Simulation summary

Task: estimate the DD-r2SCAN result for Na_{In} in bixbyite indium sesquioxide (in its lowest form at each charge) (remark: not checked against measurements).
Answer: lowest principal value of the force dipole tensor at defect charge q = 0 (positive when it dilates the crystal) -4.3 eV, second-largest principal component of the elastic dipole tensor for charge state 0 (positive if the defect expands the lattice) 3.1 eV and elastic dipole tensor, max. principal value (q = 0, > 0 for expansion) 8.9 eV

Q: What does PBE0-D3(BJ)//ωB97X-D3(BJ) give for the gas-phase dissociative electron attachment e⁻ + Te(NMe2)(OH) → Te(OH) + NMe2⁻ (remark: not checked against measurements)?
A: The thermodynamic threshold (T = 0 K) is 1.50 eV.